DFT results

- Ga6P2AsSb3 in P3m1, +2% biaxial strain in the (0001) plane: HSE06 calculated Eg^dir 0.214 eV, strain energy per atom 8.344 meV/atom, mean in-plane normal stress in the tension-positive convention 2.716 GPa
- KLi₂LaBr₆ in R3, no. 146: sX-LDA calculated Eg^dir 5.215 eV
- Ge₂Zn₂SeTe₃ in P3m1, no. 156, on the lattice of Sn2Zn2SeTe3: r2SCANh calculated Eg^dir 0.799 eV
- C₁₄H₁₀Ga₂Cl₄O₄ in P1̄, no. 2: LDA calculated Eg^dir 2.981 eV
- Sc₄SiGeO₁₀ in I4̄m2, no. 119, +1.5% shear strain between [110] and [001]: LDA calculated Eg^dir 2.610 eV
- In3AlP2Sb2 in Amm2, +1% uniaxial strain along [100]: PBE0 calculated Eg^dir 1.258 eV
- Pb₂Cd₃SnS₆ in P3m1, no. 156, on the lattice of Pb2Cd3SnSe6: HSE06 (remark: doubtful: a control may not isolate what it is meant to, or may not be quite as described) calculated Eg^dir 1.364 eV, median photon energy hν for optical transitions 4.064 eV
- Sr₄N₂HCl in R3̄m, no. 166: GW (G0W0@r2SCAN) calculated Eg^dir 2.944 eV
- Ar in R-3m: HSE06+D3 calculated Eg^dir 10.20 eV, GH 1.07 GPa, Young's modulus E in the Hill approximation 2.83 GPa, energy relative to the face-centred cubic (fcc) structure 0.48 meV/atom, ν_VRH 0.318 [expt.: Ar (solid, Fm-3m): band gap 14.16 eV (4.2 K, exciton absorption series limit), shear modulus 1 GPa (76.8 K, Hill average of single-crystal elastic constants), Young's modulus 2.6 GPa (76.8 K, Hill average of single-crystal elastic constants), Poisson's ratio 0.25 (0 K, sonic)]
- La₆O₆SeS₂ in P3̄1m, no. 162, on the lattice of Yb6O6SeS2: HSE06 calculated Eg^dir 4.281 eV
- BaNiCl₆ in R3̄m, no. 166: SCAN0 calculated Eg^dir 1.976 eV
- Hg₂Zn₃Se₃Te₂ in Cm, no. 8: B3LYP calculated Eg^dir 1.037 eV